Simulation summary

- ZrCuAg in P4/nmm, tetragonal: PBEsol theoretical Eg 0.00 eV